Calculated properties

tetragonal Ca2AuZn4Si3 in P-4m2, neutral Au interstitial, 30-atom cell, from the pure elements by HSE (remark: doubtful: it includes the strain energy of another functional's geometry) -> formation energy E_f 1.35 eV
ScSbSe2Te, neutral vacancy on the Te sublattice (next to 3 Sb) in a sheet, 30-atom cell by HSEsol -> calculated width of the largest electronic gap close to E_F 0.641 eV, calculated gap between the highest occupied and lowest unoccupied levels 0.641 eV
tetragonal Ba2Y2Ge2O in I4/mmm by HISS -> calculated energy gap 0.00 eV
trigonal Ti2C in P-3m1 by r²SCAN -> a-axis length 3.059 Å, c 4.915 Å, crystal density 4.491 g/cm^3, avg. NN distance r_NN 2.113 Å, minimum atomic pair distance r_min 2.113 Å
tetragonal AlB2P2As in I-4m2 by PET-OMAD-S+D3(BJ) (machine-learned potential) -> stiffness matrix element C44 87.93 GPa, ν (Hill average) 0.260, H_V (empirical estimate) 10.88 GPa, v_L (polycrystal) 7.945 km/s, speed of sound (shear waves, polycrystal) 4.527 km/s, θ_D from elastic constants 612.9 K
ScCo in Pm-3m by WC -> highest spin moment of any atom 0.199 Bohr magnetons
tetragonal HfMoGa6 in P4/mmm, Ta dopant on a Hf site, 1 in 4 by BEEF-vdW (remark: doubtful: it includes the strain energy of another functional's geometry) -> substitution energy 0.92 eV
hexagonal Mg7Ga4 in P-6m2, neutral vacancy on the Ga sublattice (10-fold site), 33-atom cell by r²SCAN -> DOS near E_F (about ±0.4 eV) 0.299 states/eV per atom
BaCo2P2O8 in P-3 by LDA+U -> highest spin moment of any atom 2.700 Bohr magnetons
1T-SiTe2, Cu dopant on a Si site, 1 in 9 by rVV10 -> substitution energy -0.09 eV
orthorhombic Ru15Rh in Amm2, neutral Rh on the Ru site (site 11 of 11), 48-atom cell by HISS -> DOS near E_F (about ±0.4 eV) 0.643 states/eV per atom
orthorhombic Zr2IrPtGaAl in Amm2 by r²SCAN -> DOS near E_F (about ±0.4 eV) 0.651 states/eV per atom, energy of mixing ΔE_mix (reference states: Zr2Pt2GaAl and Zr2Ir2GaAl, both in space group P-6m2) 0.934 meV per atom